Within DD-r2SCAN, a Ta interstitial in monoclinic HfO2 (No. 14) (spin magnetic moments of 0 and 1 μB in charge states +1 and 0, respectively) is found to have a mass-weighted displacement ΔQ between the charge states (+1/0) of 5.93 amu^½ Å and a largest displacement of an atom between the charge states (+1/0) of 0.46 Å.